| compound | symmetry | system | functional | remark | isotropic part of the ³⁵Cl hyperfine interaction [MHz] | axial part b of the chlorine-35 hyperfine interaction (where A∥ = a + 2b) [MHz] |
|---|---|---|---|---|---|---|
| α-Al₂O₃ | - | chlorine–yttrium defect pair (ClO–YAl), charge +2, spin 1/2, about C1 symmetry, nucleus: Cl with 3 Al at 2.15 to 2.25 Å and 1 Y at 2.55 Å, part of the defect, 6.12 Å from the atom with the most spin | PBEsol on HSE06 geometries | the isotropic part lacks core polarization; in a test radical the isotropic part was over 25% off the all-electron value | 0.74 | 1.62 |
| monoclinic ZrO₂ | P2₁/c, #14 | chlorine–hafnium defect pair (ClO–HfZr), charge 0, spin 1/2, on the O site with 3 Zr at a mean 2.09 Å, about C1 symmetry, nucleus: Cl with 1 Hf at 2.42 Å, 2 Zr at 2.44 to 2.59 Å and 3 O at 2.65 to 2.70 Å, part of the defect, 2.44 Å from the atom with the most spin | DD-PBE0 on HSE06 geometries | the isotropic part lacks core polarization | -2.66 | 0.40 |